Calculated properties

Compound & Space group & System & Method & Remark & Result \\
\hline
Cu12AlSn3 & P-6m2 & - & PET-OMat-S (machine-learned potential) & - & B$_{0}$ 109 GPa \\
GaAlBN3 & Cmc21 & neutral B interstitial, 24-atom cell & r²SCAN+D3(BJ)-ATM & - & theoretical largest gap near E$_{F}$ 1.356 eV; theoretical HOMO-LUMO gap 1.020 eV \\
SrPdF6 & R-3 & neutral F vacancy, 32-atom cell & PBEsol & - & cell spin magnetic moment 1 μ_B; largest on-site spin moment 0.555 μ_B \\
Cu2CdGeS3Te & Cm & (010) surface, 4.0 Å film & r2SCAN & - & ionisation energy 5.82 eV \\
perovskite YTiO3 & Pnma & Cl substituting for O (5-fold site), 1 in 24 & r²SCAN+D3(BJ)-ATM & - & theoretical HOMO-LUMO gap 0.000 eV \\
TiMo$_{2}$GaC$_{2}$ & P6$_{3}$/mmc & Zn substitutional on Ga, 1 in 8 & HISS & - & density of states within about 0.4 eV of the Fermi energy 0.318 states/eV per atom \\
TiNb$_{3}$Mo$_{4}$ & Pmmm & Hf substitutional on Nb (site 1 of 2), 16.7% Hf & vdW-DF2 & doubtful & density of states within about 0.4 eV of the Fermi energy 1.155 states/eV per atom \\
α-NbPd$_{3}$ & - & Ge substitutional on Pd (site 1 of 2), 3.7% Ge & PBEsol & - & density of states within about 0.4 eV of the Fermi energy 0.495 states/eV per atom \\
ZrW2O8 & C2/c & - & HSE06 & - & median optical transition energy 8.680 eV \\
In5P3As2 & C2 & (100) surface, 18.8 Å film & SevenNet-l3i5+D3(BJ) (machine-learned potential) & - & surface energy per unit area 0.89 J/m² \\
GaAlS$_{3}$ & Cmc2$_{1}$ & - & r²SCAN+D3(BJ) & - & formation energy -1.11 eV atom⁻¹ \\
Sc$_{3}$CoIn$_{2}$ & P4/mmm & - & WC & doubtful: a missing or small moment may come from starting with too little spin, or none & spin polarization P close to the Fermi level -0.87 % \\
Co$_{2}$AuCu$_{3}$Sn$_{6}$ & P312 & Ni substitutional on Co (next to 2 Cu and 6 Sn), 1 in 6 & r2SCAN & doubtful: it includes the strain energy of another functional's geometry & substitution energy -0.53 eV \\
Ba2AgGa4Ge3 & P-4m2 & neutral Ga-on-Ge antisite (5-fold site), 30-atom cell, from the pure elements & MACE-MPA-0 (machine-learned potential) & - & defect formation energy -0.18 eV \\
Cs$_{3}$GaF$_{6}$ & R$\bar{3}$ & S substitutional on F, 1 in 24 & r²SCAN+rVV10 & - & cell spin magnetic moment 1 μ_B; largest on-site spin moment 0.649 μ_B \\
Zr$_{2}$TiPt$_{9}$ & P$\bar{3}$m1 & - & EAM (force field) & - & VRH shear modulus G 14.30 GPa; aggregate Young's modulus Y (VRH) 41.65 GPa; maximum zone-centre vibrational frequency of the computational cell 224.6 cm^-1; mixing energy relative to TiPt$_{3}$ and ZrPt$_{3}$ in the Pm$\bar{3}$m structure -2.249 meV atom⁻¹; Poisson's ratio ν$_{H}$ in the Hill approximation 0.456; longitudinal acoustic velocity (polycrystalline average) 3.289 km s⁻¹ \\